Computed values

rhombohedral Cr7W (space group R-3m), neutral hydrogen at an interstitial site, 32-atom simulation cell, Cr-rich chemical potentials
functional: MACE-MPA-0 (machine-learned potential)
defect formation energy: 0.37 eV

tetragonal CoHfIn5 (space group P4/mmm), cadmium substituting for indium (12-fold site), substitution level 1/20
functional: r2SCAN
density of states within about 0.4 eV of the Fermi level: 0.414 states/eV per atom

trigonal HgPo (mercury polonide) (space group P3121), (10-10) face, 5.3 Å thick film
functional: PBEsol
electron affinity: 4.02 eV

tetragonal Al2CuPd (space group P4/mmm)
functional: r2SCAN+rVV10
density of states within about 0.4 eV of the Fermi level: 0.194 states/eV per atom

tetragonal AsNb4Ni (space group P4/mcc)
functional: PBEsol+DMFT
largest lasting moment of a d shell in the paramagnet: 0.109 μB
largest instantaneous moment of a d shell: 1.750 μB
mass enhancement of the quasiparticles: 1.170

tetragonal Ag3Au12Mn (space group P4/mmm)
functional: r2SCAN
remark: doubtful
density of states within about 0.4 eV of the Fermi level: 0.305 states/eV per atom

hexagonal C8La (space group P6/mmm), (10-11) face, 12.7 Å thick film
functional: HSE06
remark: doubtful: it includes the strain energy of another functional's geometry
surface energy: 1.43 J/m²

VMoO5 (space group P4/n)
functional: PBEsol+DMFT
largest lasting moment of a d shell in the paramagnet: 0.808 μB
largest instantaneous moment of a d shell: 1.591 μB

trigonal ordered In0.875Ga0.125Te0.375Se0.625 (space group P3m1), neutral vacant selenium site (site 2 of 5), 48 atoms per supercell
functional: SOGGA11
computed widest gap near the Fermi level: 0.449 eV
computed gap between filled and empty levels: 0.449 eV

Gadox (Gd2O2S), (10-11) face, 5.9 Å thick film
functional: r2SCAN
net moment: 2.80 μB per atom

tetragonal Hf4MnRh3 (space group P4/mmm)
functional: PBEsol
density of states within about 0.4 eV of the Fermi level: 0.712 states/eV per atom

Fe4Co3 (space group I4/mmm)
functional: HSE06
computed band gap: 0.00 eV

monoclinic C3N5Ta3W5 (space group Pm), neutral vacant nitrogen site (site 3 of 5), 32 atoms per supercell
functional: r2SCAN
density of states within about 0.4 eV of the Fermi level: 0.390 states/eV per atom

Ga2S3 (gallium sesquisulfide), freestanding sheet
functional: HISS
electron affinity: 4.20 eV

orthorhombic ordered Al0.25In0.75O (space group Amm2)
functional: PBEsol
energy of formation: -1.67 eV per atom

CrNi8 (space group I4/mmm), Mn substituting for Ni (next to 1 Cr and 11 Ni), 1 in 24
functional: r2SCAN
density of states within about 0.4 eV of the Fermi level: 1.178 states/eV per atom
spin polarisation near the Fermi level: -15.03 %
net spin moment of the cell: 24.08 μB
largest spin moment on one atom: 3.514 μB

tetragonal Au2Pd9Pt (space group P4/mmm)
functional: PBEsol
density of states within about 0.4 eV of the Fermi level: 1.485 states/eV per atom

tetragonal Ir2NbTiY (space group I-4m2), platinum substituting for iridium, substitution level 1/10
functional: BEEF-vdW
density of states within about 0.4 eV of the Fermi level: 0.699 states/eV per atom

rhombohedral ordered SnS0.5Se0.5 (space group R3m), neutral vacant sulfur site, 28 atoms per supercell
functional: HISS
computed widest gap near the Fermi level: 0.348 eV
computed gap between filled and empty levels: 0.292 eV

Sc3Ga (space group P63/mmc)
functional: vdW-DF
density of states within about 0.2 eV of the Fermi level: 1.734 states/eV per atom

CaRh6As4 (space group P-6m2), neutral H interstitial, 33-atom cell
functional: HSEsol
density of states within about 0.4 eV of the Fermi level: 0.342 states/eV per atom

trigonal NaO9Sr2Ta3 (space group P-3m1)
functional: r2SCAN
lattice constant a: 5.662 Å
lattice constant c: 6.933 Å

tetragonal Fe4RuTi5 (space group P4/mmm)
functional: HSE06
computed band gap: 0.00 eV

ZrPtPd4 (space group F-43m)
functional: HSE06
computed band gap: 0.00 eV

hexagonal Pd6Sb3Y2 (space group P-62m), (10-10) face, 6.6 Å thick film
functional: TM
remark: doubtful: it includes the strain energy of another functional's geometry
surface energy: 1.23 J/m²

rhombohedral LaNi14Y3 (space group R3m)
functional: r2SCAN+rVV10
net moment: 0.20 μB per atom

monoclinic Ag2Au5Zn5 (space group C2/m), neutral vacant gold site (next to 2 Ag, 3 Au and 7 Zn), supercell size: 36 atoms, reference: pure elements
functional: PBEsol
defect formation energy: 1.00 eV

tetragonal In2Mg9Sn (space group P4/mmm), neutral indium self-interstitial, supercell size: 24 atoms, reference: pure elements
functional: LDA
remark: doubtful
defect formation energy: 2.37 eV

tetragonal PtSb5Ti10 (space group I422), neutral titanium antisite on the antimony site (next to 10 Ti), 32 atoms per supercell
functional: r2SCAN+D3(BJ)-ATM+SOC
density of states within about 0.4 eV of the Fermi level: 0.894 states/eV per atom

trigonal AlAs3Ga5N3 (space group P31m), (10-10) face, 5.3 Å thick film
functional: HISS
computed smallest direct gap: 2.104 eV

HfV3In2C2 (space group P3m1), (11-20) surface, 7.6 Å film
functional: r2SCAN+rVV10
density of states within about 0.2 eV of the Fermi level: 0.603 states/eV per atom

rhombohedral Bi2S4Sr3Te2 (space group R-3m), neutral vacant sulfur site (next to 6 Sr), supercell size: 33 atoms, reference: pure elements
functional: rVV10
defect formation energy: 5.08 eV